First-principles data

Q: What does DFT-r2SCAN give for CuTl3Sb2Te2 (space group P-4m2) (same cell size and shape as CuIn3Sb2Te2)?
A: The computed band gap is 0.00 eV.